Computed values

Si<sub>2</sub>Cl<sub>6</sub> precursor or reactant on an unpassivated monoclinic HfO<sub>2</sub>(001) surface, coverage 0.95 per nm², intact by r2SCAN+rVV10 (remark: the surface is metastable, as it has a lower form; at best metastable, as a reacted form is lower in r2SCAN+rVV10) => length of the shortest adsorbate-to-surface Cl-Hf bond 2.60 Å, length of the shortest adsorbate-to-surface Si-O bond 1.75 Å, largest-magnitude change in Si-Cl bond length on adsorption (signed) 0.301 Å, maximum adsorption-induced Si–Si bond length change 0.082 Å